Calculated properties

According to HSE06, gold at the rhodium position in calcium rhodium arsenide Ca<sub>2</sub>Rh<sub>3</sub>As (space group #166) (1 in 12) has a density of states within about 0.4 eV of the Fermi level of 0.354 states/eV per atom.
According to r2SCAN+D3(BJ), the (010) surface plane of BrCl<sub>2</sub>LiMg (space group #11) (9.4 Å film) has a surface energy of 0.41 J/m².
At the r2SCAN+rVV10 level, Cr substituting for Pt (site 1 of 3) in Pt3Al (space group P4/mbm) (1 in 24) shows a substitution energy of 0.15 eV.
At the PBEsol level, the zirconium vanadium silicide Zr<sub>2</sub>VSi<sub>2</sub> (space group #127) shows a volume of 16.6 Å³ per atom.
According to GW (G0W0 from r2SCAN), BaO<sub>9</sub>Si<sub>4</sub> (space group #188) has a calculated widest gap near the Fermi level of 7.014 eV and a calculated gap between filled and empty levels of 7.014 eV.
At the r²SCAN level, Sr2Cd11C13N26 (space group P-1) (far pair) shows an interaction energy of the pair (negative for attraction) of -0.049 eV.
At the PBEsol level, Li substituting for Mg (next to 2 Ag, 9 Mg and 3 Rh) in Mg3RhAg (space group C2/c) (1 in 18) shows a density of states within about 0.4 eV of the Fermi level of 0.390 states/eV per atom.
At the HSE12 level, a thin film exposing the (110) face of molybdenum phosphide MoP (about 8 Å thick, with As for the outermost P) shows a density of states within about 0.2 eV of the Fermi level of 0.476 states/eV per atom.